Ti6Sn2C (titanium tin carbide) (space group Fm-3m) was studied in r²SCAN, where its magnetic moment equals 0.0 μB/atom.